Calculated properties

a collision-limit estimate on ωB97M(2)//PBE0-D3(BJ) gives the gas-phase reaction TiF2(OH)2 → TiF(OH)2 + F (remark: not checked against measurements) a log10 of an upper bound on the high-pressure rate constant in s⁻¹ (200 °C) of -44.2, a log10 of an upper bound on the high-pressure rate constant in s⁻¹ (300 °C) of -33.6 and a log10 of an upper bound on the high-pressure rate constant in s⁻¹ (400 °C) of -26.1.
a collision-limit estimate on r2SCAN-D4//PBE0-D3(BJ) predicts that the gas-phase reaction [InI]2 → 2 InI (remark: not checked against measurements) has a log10 of an upper bound on the high-pressure rate constant in s⁻¹ (200 °C) of 7.3, a log10 of an upper bound on the high-pressure rate constant in s⁻¹ (300 °C) of 9.0 and a log10 of an upper bound on the high-pressure rate constant in s⁻¹ (400 °C) of 10.1.
a collision-limit estimate on ωB97M-V//PBE0-D3(BJ) gives the gas-phase reaction La(dmamp)3 → La(dmamp)2 + dmamp (dmamp: 1-dimethylamino-2-methyl-2-propoxo) (remark: not checked against measurements; the functionals disagree widely) a log10 of an upper bound on the high-pressure rate constant in s⁻¹ (200 °C) of -36.9, a log10 of an upper bound on the high-pressure rate constant in s⁻¹ (300 °C) of -26.7 and a log10 of an upper bound on the high-pressure rate constant in s⁻¹ (400 °C) of -19.5.
a collision-limit estimate on CCSD(T)//PBE0-D3(BJ) predicts that the gas-phase reaction AlMe(NH2)2 → AlMe(NH2) + NH2 (remark: not checked against measurements) has a log10 of an upper bound on the high-pressure rate constant in s⁻¹ (200 °C) of -31.1, a log10 of an upper bound on the high-pressure rate constant in s⁻¹ (300 °C) of -22.5 and a log10 of an upper bound on the high-pressure rate constant in s⁻¹ (400 °C) of -16.4.
a collision-limit estimate on PBE0-D3(BJ) gives the gas-phase reaction AlH2Et → AlH2 + Et (remark: not checked against measurements) a log10 of an upper bound on the high-pressure rate constant in s⁻¹ (200 °C) of -14.8, a log10 of an upper bound on the high-pressure rate constant in s⁻¹ (300 °C) of -9.0 and a log10 of an upper bound on the high-pressure rate constant in s⁻¹ (400 °C) of -4.9.
a collision-limit estimate on ωB97M-V//PBE0-D3(BJ) gives the gas-phase reaction BCl2(hfac) → BCl2 + hfac (hfac: hexafluoroacetylacetonato) (remark: not checked against measurements) a log10 of an upper bound on the high-pressure rate constant in s⁻¹ (200 °C) of -38.5, a log10 of an upper bound on the high-pressure rate constant in s⁻¹ (300 °C) of -28.0 and a log10 of an upper bound on the high-pressure rate constant in s⁻¹ (400 °C) of -20.7.
a collision-limit estimate on ωB97M(2)//PBE0-D3(BJ) gives the gas-phase reaction AlMe2(O2CH) → AlMe2 + O2CH (remark: not checked against measurements) a log10 of an upper bound on the high-pressure rate constant in s⁻¹ (200 °C) of -45.2, a log10 of an upper bound on the high-pressure rate constant in s⁻¹ (300 °C) of -33.9 and a log10 of an upper bound on the high-pressure rate constant in s⁻¹ (400 °C) of -26.0.
a collision-limit estimate on ωB97M(2)//PBE0-D3(BJ) predicts that the gas-phase reaction Se(OH) → Se + OH (remark: not checked against measurements) has a log10 of an upper bound on the high-pressure rate constant in s⁻¹ (200 °C) of -15.1, a log10 of an upper bound on the high-pressure rate constant in s⁻¹ (300 °C) of -9.7 and a log10 of an upper bound on the high-pressure rate constant in s⁻¹ (400 °C) of -6.0.
a collision-limit estimate on ωB97M-V//PBE0-D3(BJ) gives the gas-phase reaction P(vinyl)Cl2 → PCl2 + vinyl (remark: not checked against measurements) a log10 of an upper bound on the high-pressure rate constant in s⁻¹ (200 °C) of -17.3, a log10 of an upper bound on the high-pressure rate constant in s⁻¹ (300 °C) of -11.0 and a log10 of an upper bound on the high-pressure rate constant in s⁻¹ (400 °C) of -6.5.
a collision-limit estimate on PBE0-D3(BJ) gives the gas-phase reaction AlH2(NH2) → AlH(NH2) + H (remark: not checked against measurements) a log10 of an upper bound on the high-pressure rate constant in s⁻¹ (200 °C) of -20.4, a log10 of an upper bound on the high-pressure rate constant in s⁻¹ (300 °C) of -13.9 and a log10 of an upper bound on the high-pressure rate constant in s⁻¹ (400 °C) of -9.3.
a collision-limit estimate on CCSD(T)//PBE0-D3(BJ) gives the gas-phase reaction SnH3Cl → SnH3 + Cl (remark: not checked against measurements) a log10 of an upper bound on the high-pressure rate constant in s⁻¹ (200 °C) of -25.5, a log10 of an upper bound on the high-pressure rate constant in s⁻¹ (300 °C) of -18.2 and a log10 of an upper bound on the high-pressure rate constant in s⁻¹ (400 °C) of -13.1.
a collision-limit estimate on CCSD(T)//PBE0-D3(BJ) predicts that the gas-phase reaction [ScF3]2 → 2 ScF3 (remark: not checked against measurements) has a log10 of an upper bound on the high-pressure rate constant in s⁻¹ (200 °C) of -10.7, a log10 of an upper bound on the high-pressure rate constant in s⁻¹ (300 °C) of -5.6 and a log10 of an upper bound on the high-pressure rate constant in s⁻¹ (400 °C) of -2.1.